First-principles data

formula	symmetry	case	functional	remark	result
W4Rh	R-3m	-	HSE	doubtful: it includes the strain energy of another functional's geometry	heat of formation 0.2 eV per atom
AgMo4	I4/m	-	EAM (force field)	-	G_H 98.92 GPa; Hill-averaged Young's modulus 253.2 GPa; C11 315.6 GPa; C12 119.1 GPa; C13 128.3 GPa; C33 343.1 GPa
SrSe4	C2/c	-	r²SCAN	without LO-TO splitting	top zone-centre optical mode 235 cm-1
GaSiCN	P3m1	-	SCAN	-	theoretical band gap E_g 3.3 eV
HgCu2GeS2Te2	Fmm2	-	r2SCAN+rVV10	doubtful: it includes the strain energy of another functional's geometry	heat of formation -0.2 eV per atom
Ca2O2Cl3	C2/m	-3% uniaxial strain along [100]	MACE-MPA-0 (machine-learned potential)	doubtful: it relaxed to a cell whose proportions differ from the given one's by over 8%	energy difference ΔE with respect to the unstrained lattice 2.139 meV per atom; uniaxial stress (tension positive) -0.968 GPa
RhIr2Ta3Zr6	Cmmm	-	PET-MAD-S 1.6 (machine-learned potential)	-	heat of formation -0.4 eV per atom
Re5Ga	Cmmm	-1.5% biaxial strain in the (100) plane	GGA-PBEsol	-	lowest zone-centre optic mode frequency (negative when imaginary) 88.86 cm-1
V3NbC4	Pmm2	-	optB86b-vdW	doubtful: it includes the strain energy of another functional's geometry	heat of formation 0.1 eV per atom
Al6CuBa	P4/mmm	-	PET-OMAD-S (machine-learned potential)	-	volume per atom 20 Å³ per atom
L10 PtV	-	+3% biaxial strain in the (100) plane	DFT-LDA	-	lowest zone-centre optic mode frequency (negative when imaginary) 146.7 cm-1
Sr3Na3AsSb2	P-62m	-	PET-OMat-S (machine-learned potential)	-	volume per atom 31 Å³ per atom
PbCoRuO6	P312	at 8 GPa	GGA-PBEsol	doubtful	volume per atom 11 Å³ per atom
TaAsP	P4/nmm	-	r²SCAN	-	heat of formation -0.5 eV per atom
zirconium orthogermanate (ZrGeO4)	Cmmm	-1.5% uniaxial strain along [100]	TASK	-	theoretical band gap E_g 2.8 eV
ordered Zn0.2Hg0.8Te	R3m	-	PET-MAD-S 1.6 (machine-learned potential)	-	volume per atom 34 Å³ per atom